With DFT (PBEsol), we obtain for the (110) surface of MoNi2Zn (P4/mmm) (9.3 Å film) a γ$_{surf}$ of 2.51 J m-2.

With DFT-LDA, we obtain for the AlGaSc$_2$N$_4$ (010) surface (C2/m) (7.7 Å thin film) (remark: doubtful: it includes the strain energy of another functional's geometry) a γ$_{surf}$ of 2.80 J m-2.

With SevenNet-0+D3(BJ) (machine-learned potential), we obtain for the Hg$_5$SeTe$_4$ (010) surface (Cm) (9.1 Å thin film) (remark: doubtful: the cells may differ in a second way, such as a distortion that only some of them made, so their differences needn't come from the stated change) a γ$_{surf}$ of 0.21 J m-2.

Calculations on the Al$_3$InP$_4$ (010) surface (Cm) (3.9 Å thin film) with r2SCAN+D4 yield a γ$_{surf}$ of 0.81 J m-2.